First-principles data

Crystal & Theory & Remark & Diffusion activation energy along [11̄0], including any defect formation [eV] & Diffusion activation energy along [111̄], including any defect formation [eV] & Activation energy difference relative to bulk diffusion, along the easiest direction [eV] & Minimum Qgb plus segregation energy, relative to lattice diffusion [eV] \\
\hline
Ru diffusion along the symmetrical [11̄0] tilt boundary (Σ = 3, (112) boundary plane) in body-centred cubic Mo & PBEsol & the same calculation in r2SCAN missed its lab check & 3.81 & 3.85 & 0.05 & -0.37 \\